Calculated properties

Within r²SCAN, Al1 Ga2 Ir6 Zn3 (Cmmm) is found to have a ΔE_f of -0.49 eV per atom. Nb4 Se8 Sn1 (F-43m) was studied in GGA-PBEsol, where its ΔE_f equals -0.77 eV per atom.